According to HSE06 with spin–orbit coupling, p-type transport in bismuth zinc palladium oxide Bi2ZnPdO6 in R3 has a S (600 K, doping 1e+18 cm⁻³) of 761 μV K⁻¹, a S (600 K, doping 1e+19 cm⁻³) of 563 μV K⁻¹, a S (600 K, doping 1e+20 cm⁻³) of 367 μV K⁻¹ and a S (600 K, doping 1e+21 cm⁻³) of 185 μV K⁻¹.

At the r²SCAN with spin–orbit coupling level, p-type transport in cadmium zinc oxide Cd3ZnO4 in Cmmm (remark: The undoped crystal's own electrons and holes change the coefficient by 10 μV/K or more up to 10¹⁹ per cm³ at 300 K, up to 10²⁰ at 600 K and up to 10²⁰ at 900 K, and the second set's often at heavier doping and lower temperature too. Those values, of which some even have their sign reversed, hang on the gap, and on giving electrons and holes the same relaxation time. r2SCAN usually makes a gap too narrow. HSE06 gives these bands a gap of 0.92 eV) shows a S (600 K, doping 1e+18 cm⁻³) of -42 μV K⁻¹, a S (600 K, doping 1e+19 cm⁻³) of 24 μV K⁻¹, a S (600 K, doping 1e+20 cm⁻³) of 296 μV K⁻¹ and a S (600 K, doping 1e+21 cm⁻³) of 179 μV K⁻¹.

According to HSE06 with spin–orbit coupling, conduction electrons in aluminum fluoride AlF3 in Im-3 has a S (600 K, doping 1e+18 cm⁻³) of -506 μV K⁻¹, a S (600 K, doping 1e+19 cm⁻³) of -310 μV K⁻¹ and a S (600 K, doping 1e+20 cm⁻³) of -133 μV K⁻¹.

At the r²SCAN with spin–orbit coupling level, p-type transport in K3Si(NO3)F6 in P63/mmc (remark: The holes are so heavy that they may hop rather than move in bands, which the calculation assumes) shows a S (600 K, doping 1e+18 cm⁻³) of 740 μV K⁻¹, a S (600 K, doping 1e+19 cm⁻³) of 542 μV K⁻¹, a S (600 K, doping 1e+20 cm⁻³) of 343 μV K⁻¹ and a S (600 K, doping 1e+21 cm⁻³) of 141 μV K⁻¹.

According to HSE06 with spin–orbit coupling, p-type transport in γ-Y2Si2O7 has a S (600 K, doping 1e+18 cm⁻³) of 772 μV K⁻¹, a S (600 K, doping 1e+19 cm⁻³) of 573 μV K⁻¹, a S (600 K, doping 1e+20 cm⁻³) of 377 μV K⁻¹ and a S (600 K, doping 1e+21 cm⁻³) of 193 μV K⁻¹.

At the r²SCAN with spin–orbit coupling level, p-type transport in cubic CaF2 shows a S (600 K, doping 1e+18 cm⁻³) of 852 μV K⁻¹, a S (600 K, doping 1e+19 cm⁻³) of 654 μV K⁻¹, a S (600 K, doping 1e+20 cm⁻³) of 456 μV K⁻¹ and a S (600 K, doping 1e+21 cm⁻³) of 263 μV K⁻¹.

According to HSE06 with spin–orbit coupling, conduction electrons in barium tantalum nitride Ba2TaN3 in C2/c has a S (600 K, doping 1e+18 cm⁻³) of -602 μV K⁻¹, a S (600 K, doping 1e+19 cm⁻³) of -404 μV K⁻¹, a S (600 K, doping 1e+20 cm⁻³) of -213 μV K⁻¹ and a S (600 K, doping 1e+21 cm⁻³) of -80 μV K⁻¹.

According to HSE06 with spin–orbit coupling, conduction electrons in lanthanum cobalt aluminum oxide La2CoAlO6 in R-3 has a S (600 K, doping 1e+18 cm⁻³) of -702 μV K⁻¹, a S (600 K, doping 1e+19 cm⁻³) of -504 μV K⁻¹, a S (600 K, doping 1e+20 cm⁻³) of -308 μV K⁻¹ and a S (600 K, doping 1e+21 cm⁻³) of -131 μV K⁻¹.

According to HSE06 with spin–orbit coupling, conduction electrons in strontium magnesium antimonide SrMg5Sb4 in P-3m1 has a S (600 K, doping 1e+18 cm⁻³) of -583 μV K⁻¹, a S (600 K, doping 1e+19 cm⁻³) of -388 μV K⁻¹, a S (600 K, doping 1e+20 cm⁻³) of -194 μV K⁻¹ and a S (600 K, doping 1e+21 cm⁻³) of -37 μV K⁻¹.

At the HSE06 with spin–orbit coupling level, electrons in BaY2Si3O10 in P21/m shows a S (600 K, doping 1e+18 cm⁻³) of -485 μV K⁻¹, a S (600 K, doping 1e+19 cm⁻³) of -290 μV K⁻¹ and a S (600 K, doping 1e+20 cm⁻³) of -120 μV K⁻¹.

According to HSE06 with spin–orbit coupling, conduction electrons in aluminum antimonide AlSb has a S (600 K, doping 1e+18 cm⁻³) of -617 μV K⁻¹, a S (600 K, doping 1e+19 cm⁻³) of -420 μV K⁻¹, a S (600 K, doping 1e+20 cm⁻³) of -231 μV K⁻¹ and a S (600 K, doping 1e+21 cm⁻³) of -103 μV K⁻¹.

According to r²SCAN with spin–orbit coupling, p-type transport in yttrium gold antimonide Y3Au3Sb4 in I-43d (remark: The undoped crystal's own electrons and holes change the coefficient by 10 μV/K or more up to 10¹⁸ per cm³ at 600 K and up to 10¹⁹ at 900 K, and the second set's often at heavier doping and lower temperature too. Those values, of which some even have their sign reversed, hang on the gap, and on giving electrons and holes the same relaxation time. r2SCAN usually makes a gap too narrow. HSE06 gives these bands a gap of 0.86 eV) has a S (600 K, doping 1e+18 cm⁻³) of 569 μV K⁻¹, a S (600 K, doping 1e+19 cm⁻³) of 515 μV K⁻¹, a S (600 K, doping 1e+20 cm⁻³) of 320 μV K⁻¹ and a S (600 K, doping 1e+21 cm⁻³) of 130 μV K⁻¹.